Computed values

initially clean beta-Si$_3$N$_4$(10$\bar{1}$0) after adsorption of 6.8 × 10¹⁴ HBr molecules/cm², reaction HBr(g) → HBr(surface, split or whole), 1.32 nm² surface cell / RPBE//r2SCAN+rVV10 (remark: not checked against measurements; a rebuilt layer, which a real surface needn't reach) / mean ΔE$_{rxn}$ from zero up to this coverage -1.98 eV / mean reaction energy between 4.5 nm⁻² and this coverage 0.00 eV